r2SCAN on HSE06 geometries gives the Se–vacancy complex (Se_As–V_Ga) in zinc-blende GaAs (charge 0, spin 1, about Cs symmetry, nucleus: As with 4 Ga at 2.45 to 2.47 Å, 4.08 Å from the atom with the most spin, mean of 2 alike) (remark: the ground state is unsure; the isotropic part lacks core polarization; in a test radical the isotropic part was over 25% off the all-electron value) an isotropic ⁷⁵As hyperfine coupling a of 11.1 MHz and an axial ⁷⁵As hyperfine coupling b (A∥ = a + 2b) of 9.34 MHz.